Ba2SbSnP [P21/m], (010) surface, 6.9 Å film by r²SCAN → ionization potential (IP) 3.61 eV
Cd3SSeTe [Cc], (010) surface, 7.5 Å film by r²SCAN → ionization potential (IP) 5.83 eV
RbCaCO3F [P-6m2], (11-20) surface plane, 7.7 Å film by r²SCAN → ionization potential (IP) 5.76 eV
ordered Si0.5Sn0.5 [P4322], (001) surface plane, 5.9 Å film, hydrogen-capped by r²SCAN → ionization potential (IP) 5.36 eV
KCNS [Pbcm], (010) surface plane, 16.4 Å film by GGA-PBEsol → ionization potential (IP) 5.95 eV
Bi5Sb7 [Cm], (010) surface plane, 13.2 Å film by PBEsol+D3(BJ) (remark: doubtful: the cells may differ in a second way, such as a distortion that only some of them made, so their differences needn't come from the stated change) → ionization potential (IP) 4.32 eV
CdI2 [P-3m1], sheet, 1 layer by r²SCAN+D3(BJ) → ionization potential (IP) 6.65 eV
Li2NiO2 [P-3m1], (0001) surface plane, 14.8 Å film by GGA-PBEsol → ionization potential (IP) 2.34 eV